{"compound": "ordered Mg0.5Zn0.5O", "space_group": "P-4m2", "experiment": "Mg0.5Zn0.5O (alloy): band gap = 4.5 eV (film, metastable solid solution)", "method": "GW (G0W0 from PBE)", "calculated band gap [eV]": 3.77}